DFT results

Fe3Zr(10-17) slab (space group R-3m) | r2SCAN | surface energy 2.39 J/m²
wurtzite mercury(II) selenide | r2SCAN | net moment 0.00 μB per atom
WTeS (space group P-3m1) | r²SCAN+rVV10 | bulk modulus 46 GPa
Hf2GaN (space group P63/mmc), (20-21) surface | r2SCAN | surface energy 1.82 J/m²
Pt7ZrSr2Ge3(118) slab (space group I-4m2) | r2SCAN | surface energy 1.21 J/m²
Sc3AlSi2 (space group Immm) | r2SCAN | density 3.22 g/cm³ | energy above competing phases 41 meV/atom | cohesive energy 4.89 eV/atom | states at Fermi level 0.55 per eV per atom
BeGeSbP (space group Cc) | G0W0 with spin-orbit coupling | calculated band gap 0.85 eV
BeMgSi2Sb4 (space group I-4) | Boltzmann equation in r²SCAN | share of the lattice thermal conductivity that is tunnelling between modes at 300 K by the Boltzmann equation in r2SCAN 0.17 % | ratio of the best direction's lattice thermal conductivity to the worst's at 300 K by the Boltzmann equation in r2SCAN 1.09 | lattice thermal conductivity in its worst direction at 300 K by the Boltzmann equation in r2SCAN 21.07 W/(m K) | mean width of the phonons, as a share of their frequency, at 300 K by the Boltzmann equation in r2SCAN 0.42 % | mean lattice thermal conductivity at 300 K by the Boltzmann equation in r2SCAN 22.40 W/(m K)
AlB2 (space group P6/mmm) | PBEsol | volume 8.5 Å³ per atom
AgMg2InTe4 (space group I-42m) | HSE06 | calculated least direct gap 2.03 eV | density 4.77 g/cm³ | energy above competing phases 5 meV/atom
ZnY2Te (space group Cmcm) | the bands' velocities (r²SCAN, with PBEsol's spin-orbit correction) | plasma energy in r2SCAN, with any correction for spin-orbit coupling 2.91 eV
Ti4LiN5 (space group C2/m) | r2SCAN | energy of formation -1.78 eV per atom
AgSb3 (space group R-3m) | r²SCAN+rVV10 | width of the hyperbolic range of photon energy 0.00 eV | chroma C* 1 | lightness L* 92.6 | redness a* -1 | yellowness b* -1 | least plasma energy over polarisations 7.57 eV
AlRuCo2 (space group Fm-3m) | r2SCAN | density 8.26 g/cm³ | energy above competing phases 112 meV/atom | cohesive energy 5.08 eV/atom | states at Fermi level 0.27 per eV per atom
Ru2Tc (space group Cmcm) | r2SCAN | net moment 0.00 μB per atom
Y2GaP (space group Cmcm), (101) surface | r2SCAN | work function 3.54 eV